Computed values

When Ga2AlPAs2 (#156) is calculated with GGA-PBEsol, the hole effective mass (harmonic mean over directions) is 0.161 m_0.